GGA-PBEsol gives MgAs2O6 in P-42_1m a C13 of 117.6 GPa, a C33 of 375.9 GPa and a C44 of 87.27 GPa. PBEsol+DMFT predicts that Ti6O in P-31m (-3.6% biaxial strain in the (11-20) plane, other dimensions held) has a maximum long-time d-shell magnetic moment in the paramagnetic phase of 0.107 Bohr magnetons, an instantaneous d-shell moment (maximum over sites) of 1.646 Bohr magnetons and a mass enhancement m*/m of 1.211. r2SCANh predicts that HfSn2TiS8 in C2/m (+1.2% biaxial strain in the (001) plane) has a calculated lowest direct bandgap of 0.947 eV. LDA predicts that Pd4ZnO8 in R-3m (remark: doubtful: it includes the strain energy of another functional's geometry) has a formation energy of -0.8 eV atom⁻¹.